First-principles data

r2SCAN+rVV10 gives Pd1 Ru2 Si2 [P4/mbm] a formation enthalpy of -0.5 eV per atom.
SevenNet-l3i5 (machine-learned potential) gives In3GaSbPAs2 [Cm] a formation enthalpy of -0.2 eV per atom.
N12 gives H1 Mo2 [C2/m] a formation enthalpy of 0.1 eV per atom.
PBEsol+SOC gives Br3 K1 Sn1 [R3c] (remark: doubtful: it includes the strain energy of another functional's geometry) a formation enthalpy of -1.3 eV per atom.
rev-vdW-DF2 gives Cu2 Hf1 Ir1 [P4/mmm] a formation enthalpy of -0.3 eV per atom.
DFT-LDA predicts that NaTaOCl4 [C2] has a formation enthalpy of -2.0 eV per atom.
PET-MAD-S 1.6 (machine-learned potential) predicts that Pb2 S3 Se2 Zn3 [R3m] has a formation enthalpy of -0.7 eV per atom.
r2SCAN meta-GGA gives Ga5 Pd1 [P-62m] a formation enthalpy of -0.1 eV per atom.
HSE06 hybrid DFT predicts that Ba1 Fe2 O6 [P-31m] (remark: not the ground state) has a formation enthalpy of -1.4 eV per atom.
DFT (PBEsol) predicts that Ag2 In2 S3 Te1 [C2] has a formation enthalpy of -0.4 eV per atom.
r2SCAN+D3(BJ)-ATM predicts that Ir1 P1 Te1 [P2₁3] has a formation enthalpy of -0.6 eV per atom.
r2SCAN+D3(BJ) predicts that MoWAu10 [C2/m] has a formation enthalpy of 0.3 eV per atom.
DFT (PBEsol) gives Ga2 Ta1 Zn1 [P4/mmm] a formation enthalpy of -0.1 eV per atom.
r2SCAN meta-GGA gives As2 O7 Zn2 [C2/m] a formation enthalpy of -1.5 eV per atom.
MACE-MPA-0 (machine-learned potential) gives Al2 Cd1 Se4 [Cccm] a formation enthalpy of -0.7 eV per atom.
r2SCAN+D3(BJ) predicts that CsKBi2O4 [C2] has a formation enthalpy of -1.5 eV per atom.